Hf2Os4SnSi (P4/mmm) by r²SCAN => density 16.63 g/cm³, cohesive energy 7.04 eV/atom
Pt₅Cd₃ (P4/mmm) by BEEF-vdW => density 15.63 g/cm³, states at Fermi level 0.84 per eV per atom
Sc₂Te₂Se (R3̄m) by r²SCAN => density 4.94 g/cm³, energy above competing phases 73 meV/atom, cohesive energy 4.57 eV/atom
Zr₆CuAu₂ (Fmmm) by r²SCAN => density 8.99 g/cm³, energy above competing phases 20 meV/atom, cohesive energy 5.32 eV/atom, states at Fermi level 0.48 per eV per atom
LiB28N28 (P-1) by r²SCAN+D4 => density 2.34 g/cm³, energy above competing phases 26 meV/atom
Li₂(NH₃)Te (C2/m) by vdW-DF3-opt2 => density 2.61 g/cm³, energy above competing phases 13 meV/atom
Co₂AgTe (P3̄m1) by r²SCAN => density 7.52 g/cm³, energy above competing phases 297 meV/atom, cohesive energy 3.42 eV/atom, states at Fermi level 0.84 per eV per atom
Ti₄₇CoGe₄₈ (Pm) by r²SCAN => density 6.30 g/cm³, energy above competing phases 54 meV/atom, cohesive energy 4.88 eV/atom, states at Fermi level 0.31 per eV per atom
Cu2O (Pn-3m) by r²SCAN+U => density 6.12 g/cm³, energy above competing phases -25 meV/atom; vs experimental value: density 6 g/cm³ (293 to 298 K)
CsPd₃S₄ (P6/mmm) by r²SCAN => density 4.48 g/cm³, energy above competing phases 85 meV/atom, cohesive energy 3.70 eV/atom, states at Fermi level 0.83 per eV per atom
NaOH (P4/nmm) by r²SCAN+rVV10 => density 2.19 g/cm³, energy above competing phases 31 meV/atom, cohesive energy 3.55 eV/atom; vs experimental value: NaOH (Cmcm): density 2.03 g/cm³, cohesive energy 999.75 kJ/mol (enthalpy of atomisation at 298.15 K)
SrCaSiO₄ (strontium calcium orthosilicate) (Pnma) by r²SCAN => density 3.55 g/cm³, energy above competing phases 54 meV/atom, cohesive energy 6.09 eV/atom; vs experimental value: SrCaSiO4 (α'L, Pna21): density 3.946 g/cm³ (X-ray density)